Simulation summary

DD-r²SCAN predicts that interstitial Ir in monoclinic HfO2 (P21/c) (net spin 0 μB at charge +3 and 1 μB at charge +2) (remark: a lower electronic state was found; from an extrapolated curve; such barriers missed their lab check, and real ones can be far lower) has a classical electron-capture energy barrier from the crossing of the configuration-coordinate curves, initial charge +3 of 0.44 eV.